Computed values

Crystal, Space group, System, Theory, Remark, DOS within ~0.4 eV of EF [states/eV per atom]
delta-TiH2, -, -, LDA, -, 0.457
TaWSe2Te2, "P3m1, trigonal", "substitutional Bi on the Te site (next to 3 Ta), 1 out of 8", SCAN, "doubtful: the average over energy may be far from the value at the Fermi level itself, and can even change the other way", 0.328